Formula & Symmetry & Case & Functional & Calculated energy gap [eV] \\
\hline
tetragonal Rb$_{3}$CdH$_{5}$ (rubidium cadmium hydride) & I4/mcm & keeping the Cs$_{3}$CdH$_{5}$ lattice & r2SCAN meta-GGA & 3.64 \\
MgAs2 & I4122 & at 1 GPa & DD-RSH-CAM & 1.45 \\
Ta2PtPd & Cmmm & - & HSEsol & 0.00 \\
orthorhombic Sc-Nb-Mo-Ga compound ScNbMoGa & Cmm2 & - & HSE06 hybrid DFT & 0.00 \\
monoclinic ordered In$_{0.25}$Ga$_{0.5}$Al$_{0.25}$P$_{0.5}$As$_{0.5}$ & Cm & - & r²SCAN+SOC & 1.34 \\
trigonal GaCaGeH & P3m1 & keeping the CaAlGeH lattice & r2SCAN meta-GGA & 0.68 \\
orthorhombic La-Cu-Pd-Au compound LaCuPdAu & Pmmm & - & r2SCAN meta-GGA & 0.00 \\
CdB2O4 & Cccm & +1.6% uniaxial strain along [100] & LMBJ & 6.05 \\
orthorhombic Rb$_{4}$Li$_{2}$BiSb (rubidium lithium bismuth antimonide) & Amm2 & - & WC & 0.52 \\
monoclinic Ti$_{2}$RuSi$_{2}$ (titanium ruthenium silicide) & C2/m & - & HSE06 hybrid DFT & 0.00 \\
Sr3PbO4 & Amm2 & +3% biaxial strain in the (100) plane & HISS & 3.15 \\
BaCd2AuZn & I4mm & on the lattice of BaMg2AuZn & HISS & 0.00 \\